Simulation summary

HSE06 on r2SCAN geometries predicts that an O atom (bonded to 2 In and 1 Ga at 1.88 to 2.16 Å) in amorphous In-Ga-Zn oxide (In:Ga:Zn = 1:1:2) (defect-free, quenched sample 3) (remark: such values missed their lab check; a learned potential made the glass) has a quadrupole coupling C_Q of ¹⁷O of 3.47 MHz. HSE06 on r2SCAN geometries gives an O atom (bonded to 2 In and 1 Ga; 2.79 Å from the defect) at an O vacancy (charge +2; the missing O was bonded to 1 In, 1 Ga and 1 Zn; nearest metals Ga at 2.1 Å, In at 2.5 Å, Zn at 2.5 Å, In at 3.3 Å and Ga at 3.4 Å) in low-density amorphous InGaZnO₄ (4.75 g/cm³) (remark: such values missed their lab check; a learned potential made the glass) a quadrupole coupling C_Q of ¹⁷O of 5.67 MHz.